Simulation summary

When δ-AuSn (space group #194) is calculated with DFT (PBEsol), the a-axis lattice constant is 4.336 Å, the lattice constant c is 5.534 Å, the D_calc is 11.63 g/cm3, the average nearest-neighbour interatomic distance is 2.814 Å, the min. Au–1NN distance is 2.767 Å and the maximum first-shell bond length around gold is 2.860 Å. In experiments on it, a = 4.322, c = 5.523 Å (NiAs type, 298 K) and the density is 11.74 g/cm³ (δ, NiAs type).
When tetragonal Al2 As1 Ga1 P2 (space group #119) is calculated with SCAN, the directional harmonic mean hole mass ⟨1/m_h*⟩⁻¹ is 0.278 m₀, the isotropic shear modulus μ (Hill approximation) is 52.43 GPa, the Hill-averaged Young's modulus is 130.9 GPa, the c11 is 166.1 GPa and the c12 is 31.16 GPa.